DFT results

MACE-MPA-0 (machine-learned potential) predicts that SrCaC₂H₄O₆Cl₂ (No. 8) has a G_VRH of 15.99 GPa, an E_VRH of 41.19 GPa, a highest Gamma-point phonon wavenumber of the calculated cell of 3326 cm⁻¹, an enthalpy of mixing ΔH_mix from the C2/m end members CaCH₂O₃Cl and SrCH₂O₃Cl of 1.050 meV atom⁻¹, a Poisson's ratio (Voigt–Reuss–Hill average) of 0.288 and a longitudinal sound velocity vl (polycrystalline) of 4.643 km/s. PET-MAD-S 1.6 (machine-learned potential) predicts that SnSi₃Ge₂C₂ (No. 8) has a G_VRH of 65.42 GPa, an E_VRH of 162.6 GPa, a highest Gamma-point phonon wavenumber of the calculated cell of 671.9 cm⁻¹, a Poisson's ratio (Voigt–Reuss–Hill average) of 0.243, an estimated Vickers hardness (empirical correlation) of 9.878 GPa and a longitudinal sound velocity vl (polycrystalline) of 6.416 km/s. GFN1-xTB (tight binding) gives In6P2As3Sb (Cm) a G_VRH of 15.77 GPa, an E_VRH of 43.26 GPa, a highest Gamma-point phonon wavenumber of the calculated cell of 325.8 cm⁻¹, a Poisson's ratio (Voigt–Reuss–Hill average) of 0.371, an estimated Vickers hardness (empirical correlation) of 2.381 GPa and a longitudinal sound velocity vl (polycrystalline) of 3.795 km/s. SevenNet-l3i5 (machine-learned potential) gives zinc-blende CdTe a G_VRH of 11.59 GPa, an E_VRH of 31.38 GPa, an elastic stiffness constant C11 of 44.73 GPa, an elastic stiffness constant C12 of 31.13 GPa, an elastic stiffness constant C44 of 16.58 GPa and a Poisson's ratio (Voigt–Reuss–Hill average) of 0.353. Measurements on it find a shear modulus of 14.2 GPa, a Young's modulus of 35.9 GPa (ceramic, 298 K, hot pressed), a C11 of 53.8 GPa (zinc blende, 298 K), a C12 of 37.4 GPa (293 K), a C44 of 20.61 GPa (zinc blende, 77 K) and a Poisson's ratio of 0.41 (zincblende). DFT (r2SCAN) predicts that In₃GaP₂As₂ (No. 6) has a G_VRH of 34.42 GPa, an E_VRH of 87.85 GPa, an enthalpy of mixing ΔH_mix from the Pmn21 end members In₂PAs and Ga₂PAs of 24.93 meV atom⁻¹, a Poisson's ratio (Voigt–Reuss–Hill average) of 0.276, an estimated Vickers hardness (empirical correlation) of 5.197 GPa and a longitudinal sound velocity vl (polycrystalline) of 4.682 km/s. DFT (PBEsol) predicts that Sc3InAlN5 (R3m) has a G_VRH of 140.1 GPa, an E_VRH of 344.6 GPa, an elastic stiffness constant C11 of 414.3 GPa and an elastic stiffness constant C12 of 124.1 GPa. PET-OMat-S (machine-learned potential) gives AlIn3Ga2As6 (P1) a G_VRH of 29.69 GPa, an E_VRH of 75.17 GPa, a highest Gamma-point phonon wavenumber of the calculated cell of 323.9 cm⁻¹, an enthalpy of mixing ΔH_mix from the Imm2 end members In₂GaAs₃ and Al₂GaAs₃ of 4.812 meV atom⁻¹, a Poisson's ratio (Voigt–Reuss–Hill average) of 0.266 and an estimated Vickers hardness (empirical correlation) of 4.482 GPa. PET-OMat-S (machine-learned potential) predicts that Mg₃La₃TlGa₂ (No. 174) has a G_VRH of 28.73 GPa, an E_VRH of 71.49 GPa, a highest Gamma-point phonon wavenumber of the calculated cell of 222.2 cm⁻¹ and an enthalpy of mixing ΔH_mix from the P6̄2m end members MgLaTl and MgLaGa of 7.570 meV atom⁻¹. rVV10 gives WMoS₂Se₂ (No. 6) a G_VRH of 34.40 GPa, an E_VRH of 85.14 GPa and a Poisson's ratio (Voigt–Reuss–Hill average) of 0.238. PET-MAD-S 1.6 (machine-learned potential) predicts that AuCuCd2Pb2 (F222) has a G_VRH of 11.00 GPa and an E_VRH of 31.14 GPa. DFT (PBEsol) predicts that Sc₃In₂N₅ (No. 12) has a G_VRH of 125.4 GPa and an E_VRH of 311.8 GPa. PET-OMAD-S+D3(BJ) (machine-learned potential) gives ZnSiN₂ (No. 160) a G_VRH of 93.15 GPa, an E_VRH of 240.5 GPa, an elastic stiffness constant C11 of 341.0 GPa, an elastic stiffness constant C12 of 120.5 GPa, an elastic stiffness constant C13 of 104.7 GPa and an elastic stiffness constant C33 of 382.5 GPa. PET-MAD-S 1.6 (machine-learned potential) predicts that SnSi₂C₃ (No. 44) has a G_VRH of 145.7 GPa, an E_VRH of 347.4 GPa, a Poisson's ratio (Voigt–Reuss–Hill average) of 0.192, an estimated Vickers hardness (empirical correlation) of 22.00 GPa, a longitudinal sound velocity vl (polycrystalline) of 8.892 km/s and a speed of sound (shear waves, polycrystal) of 5.489 km/s. SevenNet-l3i5 (machine-learned potential) predicts that Mg2In3GaO8 (R-3m) has a G_VRH of 58.06 GPa, an E_VRH of 152.6 GPa, a highest Gamma-point phonon wavenumber of the calculated cell of 587.9 cm⁻¹, an enthalpy of mixing ΔH_mix from the Fd3̄m end members MgGa₂O₄ and MgIn₂O₄ of 24.10 meV atom⁻¹, a Poisson's ratio (Voigt–Reuss–Hill average) of 0.314 and a longitudinal sound velocity vl (polycrystalline) of 6.223 km/s. Stillinger-Weber (force field) predicts that HgZn₇Se₇S (No. 6) has a G_VRH of 28.74 GPa, an E_VRH of 75.71 GPa, a highest Gamma-point phonon wavenumber of the calculated cell of 425.2 cm⁻¹ and an enthalpy of mixing ΔH_mix from the Pm end members HgZn₇S₈ and HgZn₇Se₈ of 3.054 meV atom⁻¹. MACE-MPA-0 (machine-learned potential) predicts that YSc₂Sb₃ (No. 71) has a G_VRH of 38.22 GPa, an E_VRH of 95.32 GPa, a highest Gamma-point phonon wavenumber of the calculated cell of 202.5 cm⁻¹, an enthalpy of mixing ΔH_mix from the Fm3̄m end members YSb and ScSb of 17.15 meV atom⁻¹, a Poisson's ratio (Voigt–Reuss–Hill average) of 0.247 and a longitudinal sound velocity vl (polycrystalline) of 4.520 km/s. PET-OMAD-S (machine-learned potential) gives Mg₁₂As₆BiP (No. 166) a G_VRH of 29.69 GPa, an E_VRH of 73.94 GPa, an elastic stiffness constant C11 of 89.91 GPa, an elastic stiffness constant C12 of 28.29 GPa, an elastic stiffness constant C13 of 29.68 GPa and an elastic stiffness constant C33 of 80.37 GPa. PET-OMat-S (machine-learned potential) predicts that SnC₃Si₁₂ (No. 156) has a G_VRH of 56.41 GPa, an E_VRH of 139.4 GPa, an elastic stiffness constant C11 of 149.3 GPa, an elastic stiffness constant C12 of 48.34 GPa, an elastic stiffness constant C13 of 41.38 GPa and an elastic stiffness constant C33 of 244.1 GPa. SevenNet-l3i5 (machine-learned potential) gives Rb2Mg8YLuSb8 (C2/m) a G_VRH of 17.37 GPa, an E_VRH of 45.11 GPa, a highest Gamma-point phonon wavenumber of the calculated cell of 237.0 cm⁻¹, an enthalpy of mixing ΔH_mix from the P2/m end members RbMg₄LuSb₄ and RbMg₄YSb₄ of 0.015 meV atom⁻¹, a Poisson's ratio (Voigt–Reuss–Hill average) of 0.299 and a longitudinal sound velocity vl (polycrystalline) of 3.704 km/s. DFT (LDA) gives BiSb₃Se₆ (No. 160) a G_VRH of 29.95 GPa, an E_VRH of 74.32 GPa, an elastic stiffness constant C11 of 102.4 GPa, an elastic stiffness constant C12 of 28.32 GPa, an elastic stiffness constant C13 of 30.77 GPa and an elastic stiffness constant C33 of 59.00 GPa. PET-OMAD-S (machine-learned potential) gives TiNbAl6 (C2/m) a G_VRH of 86.99 GPa, an E_VRH of 205.4 GPa, a Poisson's ratio (Voigt–Reuss–Hill average) of 0.181, a longitudinal sound velocity vl (polycrystalline) of 7.451 km/s, a speed of sound (shear waves, polycrystal) of 4.652 km/s and a Debye temperature from elastic wave velocities of 610.3 K. SevenNet-l3i5 (machine-learned potential) predicts that MgCd₂Hg₃O₆ (No. 8) has a G_VRH of 14.34 GPa, an E_VRH of 40.67 GPa, a highest Gamma-point phonon wavenumber of the calculated cell of 478.6 cm⁻¹, a Poisson's ratio (Voigt–Reuss–Hill average) of 0.418, a longitudinal sound velocity vl (polycrystalline) of 3.622 km/s and a speed of sound (shear waves, polycrystal) of 1.360 km/s. SevenNet-l3i5 (machine-learned potential) predicts that Ni₄MnAl₃ (No. 229) (remark: not the ground state) has a G_VRH of 35.00 GPa, an E_VRH of 98.01 GPa, a highest Gamma-point phonon wavenumber of the calculated cell of 329.9 cm⁻¹, an enthalpy of mixing ΔH_mix from the Pm3̄m end members NiAl and NiMn of 10.85 meV atom⁻¹ and a Poisson's ratio (Voigt–Reuss–Hill average) of 0.400. PET-OMat-S (machine-learned potential) gives Si₂Se₃S (No. 5) a G_VRH of 13.51 GPa, an E_VRH of 32.97 GPa, a highest Gamma-point phonon wavenumber of the calculated cell of 483.5 cm⁻¹, an enthalpy of mixing ΔH_mix from the I4̄2d end members SiS₂ and SiSe₂ of 4.918 meV atom⁻¹, a Poisson's ratio (Voigt–Reuss–Hill average) of 0.220 and a longitudinal sound velocity vl (polycrystalline) of 3.344 km/s. MACE-MPA-0 (machine-learned potential) gives Li5PCl2 (P2/m) a G_VRH of 9.70 GPa, an E_VRH of 26.02 GPa, a highest Gamma-point phonon wavenumber of the calculated cell of 452.4 cm⁻¹, a Poisson's ratio (Voigt–Reuss–Hill average) of 0.341, a longitudinal sound velocity vl (polycrystalline) of 5.119 km/s and a speed of sound (shear waves, polycrystal) of 2.513 km/s. PET-MAD-S 1.6 (machine-learned potential) predicts that AlGa₃PBi₂Sb (No. 8) has a G_VRH of 30.15 GPa, an E_VRH of 75.34 GPa, a highest Gamma-point phonon wavenumber of the calculated cell of 372.2 cm⁻¹, an enthalpy of mixing ΔH_mix from the I4̄2m end members Ga₄PBi₂Sb and Al₄PBi₂Sb of 3.070 meV atom⁻¹, a Poisson's ratio (Voigt–Reuss–Hill average) of 0.249 and a longitudinal sound velocity vl (polycrystalline) of 3.884 km/s. PET-MAD-S 1.6 (machine-learned potential) gives rock-salt AlN a G_VRH of 202.0 GPa, an E_VRH of 468.8 GPa, an elastic stiffness constant C11 of 388.4 GPa, an elastic stiffness constant C12 of 150.7 GPa, an elastic stiffness constant C44 of 288.3 GPa and a Poisson's ratio (Voigt–Reuss–Hill average) of 0.160. Experimentally, AlN (P63mc) has a shear modulus of 131 GPa and a Poisson's ratio of 0.238 (ceramic, hot pressed, 1% porosity). Experimentally, AlN (hexagonal, P63mc) has a Young's modulus of 350 GPa (ceramic, approximate). EAM (force field) predicts that Ag₃Pd (No. 221) has a G_VRH of 36.65 GPa, an E_VRH of 99.15 GPa, an enthalpy of mixing ΔH_mix with respect to pure Fm3̄m silver and Fm3̄m palladium of 60.54 meV atom⁻¹, a Poisson's ratio (Voigt–Reuss–Hill average) of 0.352, a longitudinal sound velocity vl (polycrystalline) of 3.837 km/s and a speed of sound (shear waves, polycrystal) of 1.832 km/s. Stillinger-Weber (force field) gives Zn₃Cd₂S₃Se₂ (No. 8) a G_VRH of 35.54 GPa, an E_VRH of 91.24 GPa, a highest Gamma-point phonon wavenumber of the calculated cell of 442.4 cm⁻¹ and an enthalpy of mixing ΔH_mix from the Cm end members Cd₅S₃Se₂ and Zn₅S₃Se₂ of 15.14 meV atom⁻¹. MACE-MPA-0 (machine-learned potential) gives Fe3Co3Ni2Pd (P31m) a G_VRH of 65.72 GPa, an E_VRH of 174.2 GPa, a highest Gamma-point phonon wavenumber of the calculated cell of 237.1 cm⁻¹ and an enthalpy of mixing ΔH_mix from the P3m1 end members FeCoPd and FeCoNi of 1.592 meV atom⁻¹. PET-OMat-S (machine-learned potential) gives In₅PAs₄ (No. 160) a G_VRH of 26.83 GPa, an E_VRH of 68.24 GPa, an elastic stiffness constant C11 of 90.78 GPa, an elastic stiffness constant C12 of 31.46 GPa, an elastic stiffness constant C13 of 26.26 GPa and an elastic stiffness constant C33 of 98.55 GPa. PET-OMat-S (machine-learned potential) gives BeTa3Ga (Cmmm) a G_VRH of 92.43 GPa, an E_VRH of 235.4 GPa, a Poisson's ratio (Voigt–Reuss–Hill average) of 0.273, a longitudinal sound velocity vl (polycrystalline) of 4.721 km/s, a speed of sound (shear waves, polycrystal) of 2.637 km/s and a Debye temperature from elastic wave velocities of 350.3 K.